1. monoclinic Mg$_{5}$HgSTeSe$_{4}$ (Cm): DFT (PBE) (remark: doubtful: it includes the strain energy of another functional's geometry) ΔE$_{mix}$ vs. Cm Mg$_{5}$HgSTe$_{5}$ and Cm Mg$_{5}$HgSSe$_{5}$ 22.18 meV atom⁻¹